Simulation summary

PBEsol run on BaSbAs2 (No. 12), In atom occupying a Sb lattice site (InSb), substituted fraction x = 1/8 finished: D(E) averaged from about 0.4 eV below to about 0.4 eV above E_F = 0.232 states/eV per atom
PBEsol run on Li3VOF5 (No. 1), neutral Li vacancy (Vac_Li) (site 1 of 3), 30-atom supercell finished: total magnetic moment per cell = 2 μB, highest spin magnetic moment among all atomic sites = 0.545 μB
PBEsol+DMFT run on IrCoGe2 (No. 225), Si atom occupying a Ge lattice site (SiGe), substituted fraction x = 1/16 finished: maximum dynamically screened moment of a d shell in the paramagnetic state = 0.863 μB, largest instantaneous d-shell magnetic moment = 1.528 μB
r²SCAN run on BaSr2Ca4 (No. 156), (11-20) slab, t_film = 8.0 Å (remark: doubtful) finished: D(E) averaged from about 0.2 eV below to about 0.2 eV above E_F = 1.354 states/eV per atom
rVV10 run on C3N2H4I (C2/m), sheet, 2 layers finished: electron affinity = 3.2 eV
r²SCAN run on KYSiSe3S (P21) finished: formation enthalpy = -1.5 eV atom⁻¹
PBEsol run on CsUO3Cl (No. 11) finished: formation enthalpy = -2.7 eV atom⁻¹
rVV10 run on Ca3RhSn3 (No. 12), (001) slab, t_film = 14.2 Å (remark: doubtful: it includes the strain energy of another functional's geometry) finished: surface formation energy = 0.8 J/m^2